DFT results

We ran r²SCAN on Ba(ClO4)2·3H2O (P63/m, #176) and found that its m_e* (DOS) is 0.55 m₀, its CB effective density of states at 300 K is 1e+19 per cm³, its ΔE to next CB is 0.91 eV, its m_h* is 8.7 m₀, its density-of-states mass m_d* for holes is 13 m₀ and its N_v at 300 K is 1.2e+21 per cm³. When Fr2GeCl4 (I4/mmm, #139) is calculated with r2SCAN+rVV10, the m_e* (DOS) is 1.0 m₀, the CB effective density of states at 300 K is 2.7e+19 per cm³, the ΔE to next CB is 0.00 eV, the m_h* is 0.23 m₀, the density-of-states mass m_d* for holes is 0.77 m₀ and the N_v at 300 K is 1.7e+19 per cm³. When FrVOCl4 (C2, #5) is calculated with r2SCAN+U+rVV10, the m_e* (DOS) is 6.7 m₀, the CB effective density of states at 300 K is 4.3e+20 per cm³, the ΔE to next CB is 1.27 eV, the m_h* is 3.5 m₀, the density-of-states mass m_d* for holes is 7.5 m₀ and the N_v at 300 K is 5.1e+20 per cm³. We ran r²SCAN on NaRu(PO4)2 (R-3) and found that its m_e* (DOS) is 7.3 m₀, its CB effective density of states at 300 K is 4.9e+20 per cm³, its energy of the next same-spin conduction band above the lowest conduction band is 0.11 eV, its m_h* is 6.1 m₀, its density-of-states mass m_d* for holes is 6.0 m₀ and its N_v at 300 K is 3.7e+20 per cm³.